When the reaction O-Hf(NEt2)3* + H → O-Hf(NEt2)2* + HNEt2 (ligand's removal by a hydrogen atom; following O-H* + Hf(NEt2)4 → O-Hf(NEt2)3* + HNEt2; the grafted Hf is bonded to one O and one OH of the surface) on OH-terminated α-cristobalite SiO2(101), 4.9 single SiOH/nm² (1.63 nm² cell) is calculated with ωB97M-V//r2SCAN+rVV10 (remark: not checked against measurements; a lower path may exist; its electronic state is in doubt), the energy barrier measured from the start of the path is 0.43 eV. When the etch step (*Ge)GeHF2 + HCl(g) → *GeH + GeHClF2(g) (HCl breaking the last Ge-Ge back bond) on Ge(111), with one H on each top Ge atom (1.25 nm² cell) is calculated with RPBE//r2SCAN+rVV10 (remark: r2SCAN+rVV10 missed its lab check on barriers), the ΔE‡ relative to the adsorbed reactants is 1.81 eV, the barrier height relative to the separated reactants is 1.78 eV and the Ea,rev (from adsorbed products) is 1.87 eV.